Simulation summary

crystal & system & functional & remark & result \\
\hline
epitaxial Al$_{0.5}$Ga$_{0.5}$N constrained to the in-plane lattice of its GaN(0001) substrate & mean line of the regular Ga atoms inside the Al0.5Ga0.5N in a stack & HSE06 ΔSCF & one small model of the interface; the alloy is an ordered stand-in; includes this model's interface dipole & Ga 2p binding-energy shift from gaseous GaCl$_{3}$, with the solid referenced to the VBM of GaN and the gas to the vacuum level -10.94 eV \\
amorphous InGaZn$_{4}$O$_{7}$ capped with amorphous HfO$_{2}$ & mean line of the regular Ga atoms inside the amorphous InGaZn4O7 in a stack & r2SCAN ΔSCF on HSE06 geometries & one small model of the interface & Ga 2p core-electron binding energy shift (ΔCEBE) from gas-phase GaCl$_{3}$ (vacuum-level reference) to the solid (amorphous InGaZn$_{4}$O$_{7}$ VBM reference) -10.32 eV \\
HfO2 on GaN(0001) & mean line of the regular Ga atoms inside the GaN in a stack & PBEsol ΔSCF on HSE06 geometries & one small model of the interface & Ga 2p binding-energy shift from gaseous GaCl$_{3}$, with the solid referenced to the VBM of GaN and the gas to the vacuum level -10.23 eV \\
amorphous SiO2 on amorphous InGaZnO4 & mean line of the regular Ga atoms inside the amorphous InGaZnO4 in a stack & HSE06 ΔSCF & one small model of the interface & Ga 2p core-electron binding energy shift (ΔCEBE) from gas-phase GaCl$_{3}$ (vacuum-level reference) to the solid (amorphous InGaZnO$_{4}$ VBM reference) -11.17 eV \\
Al$_{2}$O$_{3}$ on the Ga-terminated (001) face of GaAs & mean line of the regular Ga atoms inside the GaAs in a stack & r2SCAN ΔSCF on HSE06 geometries & one small model of the interface & Ga 2p binding-energy shift from gaseous GaCl$_{3}$, with the solid referenced to the VBM of GaAs and the gas to the vacuum level -9.40 eV \\
amorphous InGaZn$_{4}$O$_{7}$ capped with amorphous Al$_{2}$O$_{3}$ & mean line of the regular Ga atoms inside the amorphous InGaZn4O7 in a stack & HSE06 ΔSCF & one small model of the interface & Ga 2p core-electron binding energy shift (ΔCEBE) from gas-phase GaCl$_{3}$ (vacuum-level reference) to the solid (amorphous InGaZn$_{4}$O$_{7}$ VBM reference) -11.01 eV \\
amorphous InGaZnO$_{4}$ capped with amorphous HfO$_{2}$ & mean line of the regular Ga atoms inside the amorphous InGaZnO4 in a stack & HSE06 ΔSCF & one small model of the interface & Ga 2p core-electron binding energy shift (ΔCEBE) from gas-phase GaCl$_{3}$ (vacuum-level reference) to the solid (amorphous InGaZnO$_{4}$ VBM reference) -11.14 eV \\
Al$_{2}$O$_{3}$ on the cation-terminated (001) face of In$_{0.5}$Ga$_{0.5}$As & mean line of the regular Ga atoms inside the In0.5Ga0.5As in a stack & PBEsol ΔSCF on HSE06 geometries & one small model of the interface; the alloy is an ordered stand-in & Ga 2p binding-energy shift from gaseous GaCl$_{3}$, with the solid referenced to the VBM of In$_{0.5}$Ga$_{0.5}$As and the gas to the vacuum level -9.05 eV \\
pseudomorphic Al0.25Ga0.75N on GaN(0001) & mean line of the regular Ga atoms inside the GaN in a stack & r2SCAN ΔSCF on HSE06 geometries & one small model of the interface; the alloy is an ordered stand-in & Ga 2p binding-energy shift from gaseous GaCl$_{3}$, with the solid referenced to the VBM of GaN and the gas to the vacuum level -10.56 eV \\
SiO$_{2}$ on (1$\bar{1}$00)-oriented GaN & mean line of the regular Ga atoms inside the GaN in a stack & PBEsol ΔSCF on HSE06 geometries & one small model of the interface & Ga 2p binding-energy shift from gaseous GaCl$_{3}$, with the solid referenced to the VBM of GaN and the gas to the vacuum level -10.19 eV \\
epitaxial In$_{0.5}$Ga$_{0.5}$P constrained to the in-plane lattice of its GaAs(001) substrate & mean line of the regular Ga atoms inside the In0.5Ga0.5P in a stack & HSE06 ΔSCF & one small model of the interface; the alloy is an ordered stand-in; includes this model's interface dipole & Ga 2p binding-energy shift from gaseous GaCl$_{3}$, with the solid referenced to the VBM of GaAs and the gas to the vacuum level -9.50 eV \\
amorphous In$_{3}$GaZn$_{2}$O$_{8}$ capped with amorphous Al$_{2}$O$_{3}$ & mean line of the regular Ga atoms inside the amorphous In3GaZn2O8 in a stack & PBEsol ΔSCF on HSE06 geometries & one small model of the interface & Ga 2p core-electron binding energy shift (ΔCEBE) from gas-phase GaCl$_{3}$ (vacuum-level reference) to the solid (amorphous In$_{3}$GaZn$_{2}$O$_{8}$ VBM reference) -9.94 eV \\
pseudomorphic In0.5Al0.5As on In0.5Ga0.5As(001) & mean line of the regular Ga atoms inside the In0.5Ga0.5As in a stack & r2SCAN ΔSCF on HSE06 geometries & one small model of the interface; the alloy is an ordered stand-in & Ga 2p binding-energy shift from gaseous GaCl$_{3}$, with the solid referenced to the VBM of In$_{0.5}$Ga$_{0.5}$As and the gas to the vacuum level -9.33 eV \\
HfO$_{2}$ on (110)-oriented GaAs & mean line of the regular Ga atoms inside the GaAs in a stack & r2SCAN ΔSCF on HSE06 geometries & one small model of the interface & Ga 2p binding-energy shift from gaseous GaCl$_{3}$, with the solid referenced to the VBM of GaAs and the gas to the vacuum level -9.39 eV \\